At the MACE-MPA-0 (machine-learned potential) level, MgLaYO4 [I4mm] shows a min. optical phonon freq. at Γ (imag. as negative) of -98.87 cm-1.
According to PBE, tetragonal silicon(IV) selenide [I-42d] (remark: doubtful) has a hole eff. mass (directional harmonic avg.) of 1.046 m₀.
According to SevenNet-0+D3(BJ) (machine-learned potential), Sn2HfGeSi2N8 [Cm] (+0.8% uniaxial strain along [001]) has a volume per atom of 11 A^3/atom.
According to PBE, hexagonal MnNiP [P-62m] has a volume per atom of 11 A^3/atom.